P_ad on free-standing ML 2H-MoSe<sub>2</sub> / hybrid DFT (HSE06) (remark: the same atoms are lower as another defect; such sites, shapes and spins missed their lab check) / net spin moment (charge +1) 2 μB / distance from the P atom to its nearest neighbour, Se (charge +1) 2.23 Å / height of the P atom above the sheet's outer atomic plane (charge +1) 2.15 Å / Bader charge of the P atom (charge +1) 0.35 e / net spin moment (charge 0) 1 μB / distance from the P atom to its nearest neighbour, Se (charge 0) 2.17 Å
Si_2O≡Si• defect near the interface of the Al-doped HfO<sub>2</sub>/SiO<sub>2</sub>/Si(001) stack, 0.6 Å deep in Si, interface 1, top SiO<sub>2</sub>/Si(001) interface / hybrid DFT (HSE06) (remark: one site in one model) / net spin moment (charge state +1) 0.00 μB / length of the Si atom's shortest bond, to O (charge state +1) 1.598 Å / intrinsic atomic orbital (IAO) charge of the Si atom (charge state +1) 0.86 e
As dangling bond (backed by one Al, one Ga and one In) with added F near the interface of Al2O3 on As-terminated In0.5Ga0.5As(001), depth 0.8 Å in In<sub>0.5</sub>Ga<sub>0.5</sub>As from interface 2, between its lower As-terminated (001) face and Al<sub>2</sub>O<sub>3</sub> / hybrid DFT (HSE06) (remark: one site in one model; the passivant doesn't stay bonded at the defect; the defect moves or rebonds away from this site) / net spin moment (charge state -2) 0.00 μB / length of the F atom's shortest bond, to Al (charge state -2) 1.775 Å / intrinsic atomic orbital (IAO) charge of the F atom (charge state -2) -0.55 e
an O vacancy with added 2 H near the interface of amorphous Al2O3 on bixbyite In2O3(001), 0.1 Å into the amorphous Al2O3 from interface 1 / hybrid DFT (HSE06) (remark: one site in one model; the passivant doesn't stay bonded at the defect; its depth differs with its charge) / net spin moment (charge state +2) 0.00 μB
oxygen-vacancy–sulfur complex near the interface of an amorphous Al<sub>2</sub>O<sub>3</sub> film on amorphous InGa<sub>3</sub>Zn<sub>2</sub>O<sub>8</sub>, in the amorphous Al<sub>2</sub>O<sub>3</sub>, 0.7 Å away from interface 1 / hybrid DFT (HSE06) (remark: one site in one model; its depth differs with its charge) / net spin moment (charge state +3) 1 μB / length of the S atom's shortest bond, to O (charge state +3) 1.573 Å / intrinsic atomic orbital (IAO) charge of the S atom (charge state +3) 0.43 e / largest Hirshfeld spin of one atom, on S (charge state +3) 0.60 μB
interstitial H near the interface of amorphous HfO2 on amorphous InGaZn4O7, 0.7 Å into the amorphous HfO2 from interface 2, bonded to 1 O at charge +1, bonded to 1 In + 1 Zn at charge -1 / hybrid DFT (HSE06) (remark: one site in one model) / net spin moment (charge state +1) 0.00 μB / length of the H atom's shortest bond, to O (charge state +1) 0.966 Å / intrinsic atomic orbital (IAO) charge of the H atom (charge state +1) 0.38 e
a C vacancy with 3 N in place of 3 Si beside it near the interface of SiO2 on the polar faces of 4H-SiC, 3.8 Å into the 4H-SiC from interface 1, the Si face, (0001), of 4H-SiC against SiO2 / hybrid DFT (HSE06) (remark: one site in one model; a broken-symmetry spin state) / net spin moment (charge state +1) 2 μB / largest Hirshfeld spin of one atom, on C (charge state +1) 1.04 μB
Si vacancy with added 2 H near the interface of SiO2 on Si(001) (model 3), distance from interface 1 into the Si: 3.4 Å / hybrid DFT (HSE06) (remark: one site in one model) / net spin moment (charge state -2) 0.00 μB
Mo vacancy near the interface of h-BN on monolayer MoS2, 3.1 Å into monolayer MoS<sub>2</sub> from interface 2, site bonded to 6 S / HSE06+D3(BJ) (remark: one site in one model) / net spin moment (charge state -2) 0.00 μB / shortest distance across the vacancy, S-S (charge state -2) 2.03 Å / largest Hirshfeld spin of one atom, on Mo (charge state -2) 0.21 μB
unsupported defect-free monolayer hexagonal BN carrying a single phosphorus atom, transition-state structure for through-plane transport / HSE06-D3(BJ) on r2SCAN+rVV10 geometries (remark: bonds of the sheet break open; the guest pulls one of the sheet's atoms from its place) / net spin moment 1 μB / theoretical gap between the filled and empty levels at Γ (in a periodic sheet of 72 atoms) 1.77 eV
an O vacancy with added 2 Cl near the interface of amorphous Al2O3 on amorphous InGaZnO4, 0.6 Å into the amorphous Al2O3 from interface 1 / hybrid DFT (HSE06) (remark: one site in one model) / net spin moment (charge state +2) 0.00 μB
oxygen-vacancy–sulfur complex near the interface of an amorphous HfO<sub>2</sub> film on amorphous InGa<sub>3</sub>Zn<sub>2</sub>O<sub>8</sub>, in the amorphous HfO<sub>2</sub>, 0.2 Å away from interface 1 / hybrid DFT (HSE06) (remark: one site in one model) / net spin moment (charge state +4) 0.00 μB / length of the S atom's shortest bond, to O (charge state +4) 1.601 Å / intrinsic atomic orbital (IAO) charge of the S atom (charge state +4) 0.71 e
Ge vacancy near the interface of pseudomorphic Si<sub>0.5</sub>Ge<sub>0.5</sub> on Si(001), 2.1 Å into Si<sub>0.5</sub>Ge<sub>0.5</sub> from interface no. 1, site having 2 Ge and 2 Si atoms as bonding partners / hybrid DFT (HSE06) (remark: one site in one model) / net spin moment (charge state -2) 0.00 μB / shortest distance across the vacancy, Si-Si (charge state -2) 2.59 Å
vacant Si site near the interface between a pseudomorphic Si<sub>0.75</sub>Ge<sub>0.25</sub> layer and its Si(001) substrate, 0.7 Å into Si<sub>0.75</sub>Ge<sub>0.25</sub> from interface no. 1, site having 1 Ge and 3 Si atoms as bonding partners / hybrid DFT (HSE06) (remark: one site in one model) / net spin moment (charge state +1) 1 μB / shortest distance across the vacancy, Si-Si (charge state +1) 3.01 Å / largest Hirshfeld spin of one atom, on Si (charge state +1) 0.42 μB
substitutional F on the S site of freestanding single-layer Janus WSSe (2H phase) / hybrid DFT (HSE06) (remark: such sites, shapes and spins missed their lab check) / net spin moment (charge -1) 0.0 μB / distance from the F atom to its nearest neighbour, W (charge -1) 2.17 Å / Bader charge of the F atom (charge -1) -0.75 e
O dangling bond (back-bonded to two Hf atoms) with added H near the amorphous HfO<sub>2</sub>/monolayer WSe<sub>2</sub> interface, in the amorphous HfO<sub>2</sub>, 1.2 Å away from interface 2 / HSE06+D3(BJ) (remark: one site in one model) / net spin moment (charge state 0) 0.00 μB
single interstitial Ca atom in a-Si<sub>4</sub>O<sub>5</sub>N<sub>2</sub>, charge state 0, averaged over cells / DFT (r2SCAN) (remark: a learned potential made the glass) / net spin moment (at the transition state of migration) 0 μB / distance from Ca to its nearest atom (at the transition state of migration) 2.25 Å / strain energy of the glass (at the transition state of migration) 7.27 eV
interstitial H near the HfO<sub>2</sub>/Si(001) interface, 7.9 Å into the Si from interface 2, the lower (001) face of Si against HfO2, bonded to 2 Si at charge +1, bonded to 1 Si at charge -1 / hybrid DFT (HSE06) (remark: one site in one model) / net spin moment (charge state -1) 0.00 μB / length of the H atom's shortest bond, to Si (charge state -1) 1.681 Å / intrinsic atomic orbital (IAO) charge of the H atom (charge state -1) -0.24 e
Ge dangling bond backed by two Si and one Ge near the interface of SiO<sub>2</sub> on relaxed Si<sub>0.25</sub>Ge<sub>0.75</sub>(001), at a depth of 0.9 Å in the Si<sub>0.25</sub>Ge<sub>0.75</sub> from interface 1 / hybrid DFT (HSE06) (remark: one site in one model) / net spin moment (charge state -1) 0.00 μB / length of the Ge atom's shortest bond, to Si (charge state -1) 2.449 Å / intrinsic atomic orbital (IAO) charge of the Ge atom (charge state -1) -0.31 e
Sn_In with added H near the a-HfO<sub>2</sub>/a-In<sub>3</sub>GaZn<sub>2</sub>O<sub>8</sub> interface, in the amorphous In<sub>3</sub>GaZn<sub>2</sub>O<sub>8</sub>, 3.1 Å away from interface 1 / hybrid DFT (HSE06) (remark: one site in one model) / net spin moment (charge state +2) 0.00 μB
Au_Se in free-standing monolayer 1T-PtSe<sub>2</sub> / hybrid DFT (HSE06) (remark: such sites, shapes and spins missed their lab check) / net spin moment (charge +1) 0.0 μB / distance from the Au atom to its nearest neighbour, Pt (charge +1) 2.64 Å / Bader charge of the Au atom (charge +1) 0.02 e / net spin moment (charge 0) 1 μB / distance from the Au atom to its nearest neighbour, Pt (charge 0) 2.63 Å / Bader charge of the Au atom (charge 0) 0.01 e
N substituting for Te beside an empty Te site in the other Te sublayer of an unsupported 2H-MoTe<sub>2</sub> monolayer / hybrid DFT (HSE06) (remark: such sites, shapes and spins missed their lab check) / net spin moment (charge +1) 0.0 μB / distance from the N atom to its nearest neighbour, Mo (charge +1) 1.92 Å / Bader charge of the N atom (charge +1) -1.38 e / net spin moment (charge 0) 1 μB / distance from the N atom to its nearest neighbour, Mo (charge 0) 1.93 Å / Bader charge of the N atom (charge 0) -1.36 e
oxygen-vacancy–sulfur complex near the interface of an amorphous HfO<sub>2</sub> film on amorphous In<sub>2</sub>O<sub>3</sub>, in the amorphous HfO<sub>2</sub>, 2.0 Å away from interface 1 / hybrid DFT (HSE06) (remark: one site in one model) / net spin moment (charge state +3) 1 μB / length of the S atom's shortest bond, to O (charge state +3) 1.594 Å / intrinsic atomic orbital (IAO) charge of the S atom (charge state +3) 0.43 e / largest Hirshfeld spin of one atom, on S (charge state +3) 0.42 μB
Se_S in free-standing monolayer 1T-SnS<sub>2</sub> / hybrid DFT (HSE06) (remark: such sites, shapes and spins missed their lab check) / net spin moment (charge +2) 0.0 μB / distance from the Se atom to its nearest neighbour, S (charge +2) 2.26 Å / Bader charge of the Se atom (charge +2) -0.22 e / net spin moment (charge +1) 1 μB / distance from the Se atom to its nearest neighbour, Sn (charge +1) 2.70 Å / Bader charge of the Se atom (charge +1) -0.48 e
Ti_ad on free-standing ML 2H-WSe<sub>2</sub> / hybrid DFT (HSE06) (remark: the same atoms are lower as another defect; such sites, shapes and spins missed their lab check) / net spin moment (charge -1) 5 μB / distance from the Ti atom to its nearest neighbour, Se (charge -1) 2.63 Å / height of the Ti atom above the sheet's outer atomic plane (charge -1) 1.78 Å / Bader charge of the Ti atom (charge -1) 0.62 e
oxygen vacancy near the a-Al<sub>2</sub>O<sub>3</sub>/a-SiO<sub>2</sub> interface, 2.1 Å from interface 1 in a-Al<sub>2</sub>O<sub>3</sub>, coordinated by 3 Al / hybrid DFT (HSE06) (remark: one site in one model) / net spin moment (charge state +1) 1 μB / shortest distance across the vacancy, Al-Al (charge state +1) 3.16 Å / largest Hirshfeld spin of one atom, on Al (charge state +1) 0.38 μB
single Cl atom on a pristine freestanding 1H-WS<sub>2</sub> monolayer, transition-state structure for through-plane transport / HSE06-D3(BJ) on r2SCAN+rVV10 geometries / net spin moment 1 μB / theoretical gap between the filled and empty levels at Γ (in a periodic sheet of 81 atoms) 0.59 eV
three-Ga-backed N dangling-bond trap near the Al<sub>2</sub>O<sub>3</sub>-on-GaN(0001) interface, d = 1.3 Å into GaN, interface 2: N-polar GaN(000-1)/Al<sub>2</sub>O<sub>3</sub> / hybrid DFT (HSE06) (remark: one site in one model) / net spin moment (charge state -1) 0.00 μB / length of the N atom's shortest bond, to Ga (charge state -1) 1.86 Å / intrinsic atomic orbital (IAO) charge of the N atom (charge state -1) -0.92 e
N_S in free-standing monolayer 1T-ZrS<sub>2</sub> / hybrid DFT (HSE06) (remark: a carrier spreads over the cell; such sites, shapes and spins missed their lab check) / net spin moment (charge 0) 1 μB / distance from the N atom to its nearest neighbour, Zr (charge 0) 2.04 Å / Bader charge of the N atom (charge 0) -1.59 e
Br_Se in free-standing monolayer 1T-ZrSe<sub>2</sub> / hybrid DFT (HSE06) (remark: a carrier spreads over the cell; such sites, shapes and spins missed their lab check) / net spin moment (charge 0) 1 μB / distance from the Br atom to its nearest neighbour, Zr (charge 0) 2.87 Å / Bader charge of the Br atom (charge 0) -0.68 e
N dangling bond (backed by two Si) near the interface of SiO2 on Si3N4 (model 2), in the amorphous Si<sub>3</sub>N<sub>4</sub>, 1.2 Å away from interface 2 / hybrid DFT (HSE06) (remark: one site in one model) / net spin moment (charge state 0) 1 μB / length of the N atom's shortest bond, to Si (charge state 0) 1.722 Å / intrinsic atomic orbital (IAO) charge of the N atom (charge state 0) -0.83 e / largest Hirshfeld spin of one atom, on N (charge state 0) 0.64 μB
oxygen vacancy near the a-HfO<sub>2</sub>/a-InGaZnO<sub>4</sub> interface, site in the amorphous HfO<sub>2</sub> film, 0.0 Å off interface 1, bonds to 2 hafnium, 1 indium and 1 zinc / hybrid DFT (HSE06) (remark: one site in one model) / net spin moment (charge state +2) 0.00 μB / shortest distance across the vacancy, Zn-Hf (charge state +2) 3.15 Å